First-principles data

compound; symmetry; system; functional; result
V6Mo; R-3, rhombohedral; +3% biaxial strain parallel to (0001); PBEsol; average volume per atom 14 Å3/atom
PbGeSi4; P3m1, trigonal; -; PBEsol; "density of states within about 0.4 eV of the Fermi energy 0.175 states/eV per atom; Hill-averaged shear modulus GH 34.26 GPa; Young's modulus E in the Hill approximation 88.13 GPa; elastic constant C11 115.7 GPa; elastic constant C12 48.51 GPa; elastic constant C13 39.60 GPa"